First-principles data

Calculations on the (11$\bar{2}$0) facet of FeCoNi$_{3}$ (space group R3m, #160) (4.9 Å film) with DFT-PBEsol yield a work function of 4.49 eV. With HISS, we obtain for the (0001) facet of Ca$_{2}$Pd$_{6}$Si (space group R$\bar{3}$m, #166) (5.0 Å film) a work function of 4.33 eV. With DFT-r2SCAN, we obtain for the (001) surface of LaO3 (space group Cmcm) (10.4 Å film) (remark: doubtful: the cell's symmetry or starting geometry may have kept it from a lower structure) a work function of 4.63 eV. Calculations on the (10$\bar{1}$0) facet of NbIrIn (space group P$\bar{6}$2m, #189) (13.3 Å film) with DFT-r2SCAN yield a work function of 4.45 eV.